{"compound": "scission of surface-bound CHNC into surface-bound CH and CN on Ru(0001)", "method": "optB88-vdW//rev-vdW-DF2", "remark": "the same calculation in rev-vdW-DF2 missed its lab check", "activation barrier relative to the adsorbed reactant [eV]": 0.50}
{"compound": "the reaction Mo((CH3)3CN)(N(CH3)2)* → Mo(N(CH3)2)* + (CH3)3CN* on Mo/N-terminated β-Mo2N(001)", "method": "rev-vdW-DF2", "remark": "this method missed its lab check; the program warned about an electronic state; a much lower path may exist; an earlier saddle may be higher", "activation barrier relative to the adsorbed reactant [eV]": 1.61}
{"compound": "reaction cyclo[C(CH3)(SiCl2)CHCHCHCH]* → (MeCp)* + SiCl2* on Si-terminated ZrSi2(021) (axes c < a < b)", "method": "r2SCAN+rVV10//rev-vdW-DF2", "remark": "the same calculation in rev-vdW-DF2 missed its lab check", "activation barrier relative to the adsorbed reactant [eV]": 0.96}
{"compound": "reaction NbCp2* → Nb(cyclo[CCHCHCHCH])(Cp)* + H* on Si-terminated NbSi2(10-12)", "method": "optB88-vdW//rev-vdW-DF2", "remark": "the same calculation in rev-vdW-DF2 missed its lab check", "activation barrier relative to the adsorbed reactant [eV]": 0.22}